Computed values

We ran HISS on an O vacancy with added H and OH near the interface of SiO2 on Si0.5Ge0.5(001) strained to Si (Si0.5Ge0.5 side of interface 1, d = 0.3 Å) (remark: one site in one model; shallow levels aren't counted; a lower structure may be missing) and found that its stable charge state across the Si0.5Ge0.5 band gap is 0.00 e.